Calculated properties

formula  case  theory  remark  activation barrier from the adsorbed reactant [eV]
reaction Al(acac)Cl* → AlCl* + acac* on Al-terminated NiAl(100)  acac: acetylacetonate  rev-vdW-DF2  this method missed its lab check; the saddle has no imaginary mode on a rigid slab  0.94